crystal, space group, case, functional, result
Lu3O4I, P4/mmm, -, LDA, theoretical band gap 1.33 eV
FeNb2S6, Cm, -1.6% uniaxial strain parallel to [010], DSH, theoretical smallest direct gap 1.999 eV